Simulation summary

Formula  Case  Method  Remark  Result
gas-phase dissociative ionization e⁻ + RhCp(NCMe) → Rh(NCMe)⁺ (rearranged) + Cp + 2 e⁻  NCMe: acetonitrile  B2GP-PLYP-D3(BJ)//ωB97X-D3(BJ)  not checked against measurements  thermochemical threshold energy at 0 K 10.12 eV
amorphous Al2O3 with 7.2 OH per nm²  reacted OH (turned into H2O (with H from the slab, on Al)), coverage 0.90 per nm²  r²SCAN on r²SCAN+rVV10 geometries  one small patch, and a learned potential made the glass; the surface is metastable, as it has a lower form; other products may be lower  shift of the vacuum level by the adsorbate (relative to the adsorbate-free surface) -0.43 eV
cubic diamond (C)  B-vacancy complex (B_C–V_C), total magnetization (μB): 0 for q = +1, 1 for q = 0  HSE06 hybrid DFT  -  mass-weighted displacement ΔQ between the charge states (+1/0) 0.36 amu^½ Å; largest displacement of an atom between the charge states (+1/0) 0.05 Å
single Mo-for-Si substitution 3.3 Å under the mixed Ni–Si termination of NiSi(010)  indexed with b < a < c  rev-vdW-DF2  this method missed its lab check on pure metals  substitution energy (Mo taken from solid Mo, Si returned to solid Si) 2.13 eV; segregation energy (from the like site 5.0 Å deep, negative if this site is favored) -0.80 eV